crystal; case; method; remark; result
amorphous Si44O66 cell representing SiOₓ at x = 1.5; one HF molecule, at one cell's lowest site, centred 2.68 Å from the nearest atom of the undisturbed glass, closest contact H to O 1.73 Å; r²SCAN+rVV10; "not checked against measurements; the glass is a bond-switching model"; "incorporation energy relative to the isolated gas species (negative if bound) -0.58 eV; zero-point correction to the dissolution energy 0.07 eV"
gaseous Li(dmae); name: (2-dimethylaminoethoxo)lithium; binary-encounter-Bethe (BEB) theory on Hartree-Fock orbitals with an ωB97M-V threshold; this method missed its lab check; maximum total electron-impact ionization cross section 16.2 Å²
interstitial H defect in the near-interface region of an amorphous HfO2/monolayer WS2 stack; 0.4 Å into the monolayer WS2 from interface 2, bonded to 1 O at charge +1, bonded to 1 Hf at charge -1; TASK; "one site in one model; a metastable level in HSE06; the same calculation in HSE06 missed its lab check"; CTL (0/-1) referenced to the VBM of single-layer WS2 1.45 eV
bare GaSb(110); "reaction Zn(C2H5)2(g) → ZnC2H5* + C2H5* (dissociative adsorption; ZnC2H5 goes to the Sb atom and C2H5 to the Ga atom) at two bonded surface atoms (bare Ga and bare Sb), 1.58 nm² cell"; r²SCAN+rVV10; -; "zero-point correction to Ea from the adsorbed state 0.00 eV; ΔZPE of the transition state relative to the separated reactants -0.01 eV; zero-point energy correction to the adsorption energy before reaction -0.01 eV; difference in zero-point energy between the product and the separated reactants (product minus reactants) 0.02 eV"